DFT results

r2SCAN predicts that LiBaAsF$_{6}$ (P312) has a volume of 15.7 Å3/atom.